Calculated properties

When the transition state of the gas-phase ligand metathesis of W(CH3)6 with Zn(C2H5)2 yielding W(C2H5)(CH3)5 and Zn(C2H5)(CH3) (singlet path, step 2 of 2) is calculated with ωB97X-D3(BJ), the zinc–carbon distance for the bond that the reaction forms is 1.98 angstrom and the Mayer bond order of the Zn–C bond formed in the reaction is 0.92.